{"formula": "Ba2LiPd", "sg": "R3m", "xc": "r²SCAN", "heat of formation [eV/atom]": -0.30}
{"formula": "Ge4PbSn", "sg": "Cm", "xc": "MACE-MPA-0 (machine-learned potential)", "max. Γ phonon freq. (computed cell) [cm^-1]": 231.9, "energy of mixing ΔE_mix (reference states: SnGe2 and PbGe2, both in space group Imma) [meV per atom]": 12.83}